Computed values

Crystal & Space group & System & Functional & Remark & Isotropic ²⁷Al hyperfine coupling a [MHz] & Axial ²⁷Al hyperfine coupling b (A∥ = a + 2b) [MHz] \\
\hline
sapphire (Al$_2$O$_3$) & - & sulfur on the oxygen site, charge +1, spin 1/2, about C2 symmetry, nucleus: Al with 6 O at 1.84 to 2.06 Å, 4.74 Å from the atom with the most spin, mean of 2 alike & HSE06 hybrid DFT & this charge is never the stable one; the isotropic part lacks core polarization & 2.09 & 1.05 \\
wurtzite AlN & P63mc & B on Al's site next to Zr on Al's site, charge 0, spin 1/2, about C1 symmetry, nucleus: Al with 4 N at 1.89 to 1.91 Å, 5.31 Å from the atom with the most spin & r2SCAN on HSE06 geometries & the isotropic part lacks core polarization & 16.6 & 0.89 \\